Computed values

Task: estimate the r2SCAN result for BeNi3Ca2 (R-3m).
Answer: total magnetic moment per atom 0.00 μ_B/atom

Q: What does r2SCAN give for Y3C2 (P-3m1)?
A: The total magnetic moment per atom is 0.00 μ_B/atom.

Task: estimate the r2SCAN result for Na8La2O10 (R3m).
Answer: total magnetic moment per atom 0.00 μ_B/atom

Q: What does r2SCAN give for UAuRbNTe (P4/nmm) (remark: the magnetic order is undecided)?
A: The total magnetic moment per atom is 0.00 μ_B/atom.

Q: What does PBE give for UOs2Ga2 (Fddd)?
A: The total magnetic moment per atom is 0.00 μ_B/atom.

Task: estimate the r2SCAN result for SnLaLiP2 (R3m).
Answer: total magnetic moment per atom 0.00 μ_B/atom

Q: What does r2SCAN give for Ca2PdGe (Cmcm)?
A: The total magnetic moment per atom is 0.00 μ_B/atom.

Q: What does r²SCAN+rVV10 give for RuTe2 (P-3m1)?
A: The total magnetic moment per atom is 0.00 μ_B/atom.

Task: estimate the LAK result for SrLiP (P-6m2).
Answer: total magnetic moment per atom 0.00 μ_B/atom

Task: estimate the r²SCAN+rVV10 result for PdRb2H6 (Fm-3m).
Answer: total magnetic moment per atom 0.00 μ_B/atom

Q: What does r2SCAN give for TbNiAl2 (Cmcm) (remark: 4f moments left out)?
A: The total magnetic moment per atom is 0.00 μ_B/atom.
Experimentally, TbNiAl2 (Cmcm) has a saturation moment per atom of 1.75 μB (MgCuAl2 type, polycrystal, 2 K, in 90 kOe field, magnetization).

Q: What does HSE06 give for Rb2Pt (Fm-3m)?
A: The total magnetic moment per atom is 0.00 μ_B/atom.

Task: estimate the PBE result for TbK3Se3 (R3m) (remark: 4f moments left out).
Answer: total magnetic moment per atom 0.00 μ_B/atom

Q: What does r²SCAN+rVV10 give for HfLuN2Br (R-3m)?
A: The total magnetic moment per atom is 0.00 μ_B/atom.

Q: What does r2SCAN give for GaAgPd2 (Cmcm)?
A: The total magnetic moment per atom is 0.00 μ_B/atom.

Q: What does PBE give for Mo2SbS2 (P2_1/m)?
A: The total magnetic moment per atom is 0.00 μ_B/atom.

Q: What does PBE give for CaIBr (P3m1)?
A: The total magnetic moment per atom is 0.00 μ_B/atom.

Q: What does r2SCAN give for MnGeTe3 (C2/m)?
A: The total magnetic moment per atom is 0.80 μ_B/atom.

Q: What does PBE0 give for alpha-AlNaO2?
A: The total magnetic moment per atom is 0.00 μ_B/atom.

Task: estimate the r2SCAN result for Y3Fe4Ni2Ge3Si3 (Imm2).
Answer: total magnetic moment per atom 0.00 μ_B/atom

Task: estimate the r²SCAN+rVV10 result for nitratine (NaNO3) (R-3c).
Answer: total magnetic moment per atom 0.00 μ_B/atom

Q: What does PBE give for InPd2Er (Fm-3m) (remark: 4f moments left out)?
A: The total magnetic moment per atom is 0.00 μ_B/atom.

Task: estimate the HSE06 result for Au3NaO2 (Ibam).
Answer: total magnetic moment per atom 0.00 μ_B/atom

Task: estimate the r²SCAN+rVV10 result for InSb2S4Cl (C2/m).
Answer: total magnetic moment per atom 0.00 μ_B/atom

Q: What does r2SCAN give for Co3Fe3AsP2 (Imm2)?
A: The total magnetic moment per atom is 1.33 μ_B/atom.

Task: estimate the r²SCAN+rVV10 result for EuO2H2I (P2_1/m) (remark: the magnetic order is undecided).
Answer: total magnetic moment per atom 1.03 μ_B/atom

Q: What does r2SCAN give for GdCu5 (P6/mmm)?
A: The total magnetic moment per atom is 1.24 μ_B/atom.

Task: estimate the r2SCAN result for Ti3Ca2Na3O8 (R-3m).
Answer: total magnetic moment per atom 0.00 μ_B/atom

Task: estimate the r2SCAN result for MnThSiC (P4/nmm).
Answer: total magnetic moment per atom 0.00 μ_B/atom

Task: estimate the r²SCAN+rVV10 result for Yb2SrI6 (P-62m).
Answer: total magnetic moment per atom 0.00 μ_B/atom

Task: estimate the LAK result for BaMg2P2 (P-3m1).
Answer: total magnetic moment per atom 0.00 μ_B/atom

Q: What does PBE give for FeCs5O3I (Amm2)?
A: The total magnetic moment per atom is 0.00 μ_B/atom.